Computed values

r²SCAN gives the (11-20) surface of Co2NiAl3 [P3m1] (5.4 Å film) a surface energy of 1.7 J/m2. HSE gives a (010) slab of ordered Tl2S0.5Se0.5 [C2/m] (6.5 Å thick film) (remark: doubtful: it includes the strain energy of another functional's geometry) a surface energy of 0.2 J/m2. r²SCAN predicts that the (110) surface of Pd8SbSe2 [C2/m] (7.7 Å film) has a surface energy of 1.0 J/m2. r²SCAN predicts that a (010) slab of ordered Cd0.5Zn0.5S [Cm] (5.9 Å thick film) has a surface energy of 0.5 J/m2. GGA-PBEsol predicts that the (010) surface of Ag2SnSe3 [Fdd2] (19.2 Å film) has a surface energy of 0.3 J/m2. r²SCAN+rVV10 predicts that a (101) slab of Au4NiY5 [P4/mmm] (3.4 Å thick film) has a surface energy of 1.5 J/m2. r²SCAN gives a (100) slab of Zn4HgS3Se2 [Imm2] (3.9 Å thick film) a surface energy of 0.3 J/m2. MEAM (force field) gives a (110) slab of PdV [Pnma] (7.9 Å thick film) a surface energy of 2.4 J/m2.